We ran DFT-r2SCAN on Sr$_2$Cu$_2$SbP [P-6m2] and found that its volume is 23.5 Å³/atom.